| compound | system | theory | remark | shortest lattice parameter of the pseudocubic cell [Å] | intermediate pseudocubic lattice parameter [Å] | longest pseudocubic lattice parameter [Å] |
|---|---|---|---|---|---|---|
| vacancy-compensated Sc-doped Hf0.5Zr0.5O2 (monoclinic, P21/c) with 6.25% Sc on cation sites and 1.56% vacancies on O sites | lattice-matched to the polar phase's (001) plane under -2% biaxial strain, own minimum-energy orientation, cation disorder from a single Hf15Zr15Sc2O63 SQS | r²SCAN+rVV10 | not checked against measurements | 4.939 | 5.136 | 5.355 |
| tetragonal (P42/nmc) HfO2 with Ta on 3.12% of the cation sites and N on 1.56% of the anion sites | stress-free, one quasi-random Hf31TaO63N cell | r²SCAN+rVV10 | not checked against measurements; the tetragonal cell is distorted, and is tetragonal only on average; the atoms moved further after the cell was relaxed, which leaves some stress | 5.050 | 5.066 | 5.192 |
| vacancy-compensated Ga-doped Hf0.5Zr0.5O2 (monoclinic, P21/c) with 12.5% Ga on cation sites and 3.12% vacancies on O sites | lattice-matched to the polar phase's (001) plane under 0% biaxial strain, own minimum-energy orientation, cation disorder from a single Hf14Zr14Ga4O62 SQS | PBEsol | not checked against measurements | 5.013 | 5.244 | 5.259 |
| tetragonal (P42/nmc) HfO2 with Be on 6.25% of the cation sites and compensating vacancies on 3.12% of the O sites | stress-free, one quasi-random Hf30Be2O62 cell | r²SCAN+rVV10 | not checked against measurements; the tetragonal cell is distorted, and is tetragonal only on average | 5.052 | 5.057 | 5.140 |
| silicon and titanium co-doped HfO2, monoclinic P21/c polymorph, 3.12% and 3.12% of cation sites respectively | fully relaxed, single Hf30SiTiO64 SQS | PBEsol | not checked against measurements | 5.077 | 5.138 | 5.280 |
| monoclinic (P21/c) HfO2 with Y on 12.5% of the cation sites and compensating vacancies on 3.12% of the O sites, with the dopants filling adjacent cation planes in turn, normal to the polar phase's a axis | Hf28Y4O62 supercell, zero stress | PBEsol | - | 5.147 | 5.187 | 5.309 |
| cerium-doped ZrO2, antipolar orthorhombic phase (Pbca), dopant concentration 6.25% of cation sites | lattice-matched to the polar phase's (001) plane under -1% biaxial strain, own minimum-energy orientation, cation disorder from a single Zr30Ce2O64 SQS | PBEsol | not checked against measurements | 5.026 | 5.123 | 5.221 |
| HfO2, orthorhombic, space group Pbcn (No. 60) | film constrained in plane to the (001) net of the polar phase, biaxially strained by -3%, in its own energetically favored orientation | r²SCAN | not checked against measurements | 4.879 | 5.089 | 5.816 |
| monoclinic (P21/c) Hf0.5Zr0.5O2 with P on 12.5% of the cation sites and compensating vacancies on 3.12% of the cation sites | stress-free, one quasi-random Zr14Hf13P4O64 cell | LDA | not checked against measurements | 5.038 | 5.072 | 5.272 |
| Pbca ZrO2 doped with 6.25% Si on the cation sublattice plus 1.56% uncompensated vacancies on the O sublattice | fully relaxed, single Zr30Si2O63 SQS | r²SCAN | not checked against measurements | 5.037 | 5.104 | 5.248 |
| tetragonal (P42/nmc) ZrO2 with Ga on 6.25% of the cation sites and compensating vacancies on 1.56% of the O sites | clamped to the polar phase's (111) plane at +3% biaxial strain, in its own lowest orientation, one quasi-random Zr30Ga2O63 cell | r²SCAN | not checked against measurements; the tetragonal cell is distorted, and is tetragonal only on average | 5.129 | 5.142 | 5.282 |
| monoclinic P21/c phase of ZrO2 with 12.5% substitutional V on the cation sublattice, compensated by vacancies on 3.12% of the same sublattice | fully relaxed, single Zr27V4O64 SQS | r²SCAN | not checked against measurements | 5.113 | 5.153 | 5.374 |